DFT results

| Compound | Space group | Case | Method | Remark | Result |
|---|---|---|---|---|---|
| H-passivated Si(100)-2×1 surface made up of H–Si–Si–H dimers | - | band of the C-H stretch of CH2 bonded to C and N (the 2nd highest in wavenumber of 4 such; 3 modes per cell) at the reacting site after the step Si-H* + Hf(NEt2)4 → Si-Hf(NEt2)3* + HNEt2, cell area 1.2 nm² | r2SCAN+rVV10 | the product may have lower forms | d_avg of the bonds involved in the stretching mode 1.102 Å; Cartesian interatomic force constant along the bond 27.0 eV/Å² |
| ZrSiO4 | I41/amd | P on Si's site next to Y on Zr's site, charge +1, spin 1/2, about Cs symmetry, nucleus: O with 1 Si at 1.69 Å, 1 Zr at 2.28 Å and 1 Y at 2.50 Å, with the most spin | HSE | - | isotropic part of the ¹⁷O hyperfine tensor -45.4 MHz; electron–nuclear dipolar coupling constant T for ¹⁷O (A∥ = A_iso + 2T) -112 MHz; ¹⁷O CQ -12.4 MHz; ηQ 0.58; net unpaired spin inside the atomic Voronoi polyhedron 0.739 electrons; integrated s spin density inside the atomic PAW sphere 0.011 electrons |
| zinc blende Si0.5Ge0.5 | - | substitutional Tc impurity at the Si site, an ordered alloy, charge 0, spin 1/2, about D2d symmetry, nucleus: Tc with 4 Ge at 2.42 to 2.43 Å, part of the defect and with the most spin | DD-PBE0 on HSE06 geometries | - | net unpaired spin inside the atomic Voronoi polyhedron 0.948 electrons |
| O-deficient orthorhombic Pca2_1 HfO2 with uncompensated vacancies on 3.12% of the O sites | - | epitaxially matched to polar-phase (111) at +2% in-plane biaxial strain, oriented to minimize its own energy, Hf32O62 cell | r2SCAN+rVV10 | - | cell volume normalised by the number of cation sites 33.74 Å³; mean in-plane stress (tensile positive) 6.8 GPa |
| the gas-phase oxidative addition Ir(CH2CHCH2)(CO)2 + CH3OH → IrH(CH2CHCH2)(CH3O)(CO)2 | - | - | ωB97M-V//ωB97X-D3(BJ) | - | κ_Eckart (highest TS, 100 °C) 3.7; κ_Eckart (highest TS, 200 °C) 2.1; κ_Eckart (highest TS, 300 °C) 1.6; κ_Eckart (highest TS, 400 °C) 1.4 |
| tetragonal KNbO3(001) thin film (space group P4mm) with vanadium (001) top and bottom electrodes shorted together | - | 16 cation planes thick, ending in NbO2 below and KO above, bcc V strained to fit the film, abrupt single-domain model, polarized away from the top interface, reached by spontaneous reversal from the opposite polarity, planes counted from the interface that the polarization points away from | r2SCAN+rVV10 | not checked against measurements; the electrode is strained by up to 5.8% | average atoms-in-molecules (AIM) charge per cation in cation layer 1 0.78 e; average atoms-in-molecules (AIM) charge per cation in cation layer 2 2.78 e; average atoms-in-molecules (AIM) charge per cation in cation layer 3 0.83 e; average atoms-in-molecules (AIM) charge per cation in cation layer 4 2.82 e; average atoms-in-molecules (AIM) charge per cation in cation layer 5 0.83 e; average atoms-in-molecules (AIM) charge per cation in cation layer 6 2.83 e |
| O vacancy near the interface of nitrided SiO2 on 4H-SiC(11-20) | - | d = 2.6 Å from interface 1 into a-SiO2, local coordination 2 × Si | HSE | one site in one model | net magnetic moment (spin only) in charge state 0 0.00 Bohr magnetons; R_min(Si-Si) across the vacancy (charge 0) 2.33 Å |
| AlAs (F-43m) with Mg on 6.25% of the Al sites (1.4×10²¹ cm⁻³) | - | periodic array of neutral dopants, at the undoped r2SCAN lattice, no spin-orbit coupling | TASK on r2SCAN geometries | the same calculation in HSE06 missed its lab check | m*h,opt 0.626 m₀; intraband plasma frequency 1.73 eV |
| Ga at the Σ3 (112)[1-10] symmetric tilt grain boundary in fcc Al | - | one solute atom per 0.78 nm² | GGA-PBEsol | only its sign in r2SCAN was checked against measurements | Rice-Wang strengthening energy per solute atom (positive = strengthening, negative = embrittling), solute in its most stable site on either fracture surface -0.26 eV |
| N replacing O near the interface of an amorphous HfO2 layer on amorphous InGaZn4O7 | - | at a depth of 2.8 Å in amorphous HfO2 from interface 2, with 3 Hf and 1 Zn nearest neighbors | HSE | one site in one model | net magnetic moment (spin only) in charge state +3 0.00 Bohr magnetons; nearest-neighbour distance of the N atom (N–O), q = +3 1.225 Å; q_IAO(N), charge state +3 -0.09 e |
| 8-formula-unit perovskite BaTiO3 cell containing 2 Na in place of Ba and 1 vacant O site | - | lowest-energy configuration found, zero stress, space group Pm, pseudocubic axes a ≤ b ≤ c, single-domain response at 0 K and constant strain | r2SCAN+rVV10 with PBEsol's Born charges and ε∞ | this method missed its lab check; the cell is polar, so this may be a frozen ferroelectric's response | large-signal εr (E ∥ a, ±1 MV/cm) 149; Pa(1 MV/cm) − Pa(0) 13.07 μC/cm²; energy stored per unit volume at 1 MV/cm in the a direction 4.91 J/cm³ |
| Mo substituting for Ni at the Σ9 (221)[1-10] symmetric tilt grain boundary in CsCl-type NiAl | - | one impurity atom per 0.74 nm² | RPBE | not checked against measurements; the cut leaves faces that lie above the crystal's plain ones | Rice-Wang strengthening energy per solute atom (positive = strengthening, negative = embrittling), solute in its most stable site on either fracture surface 0.60 eV |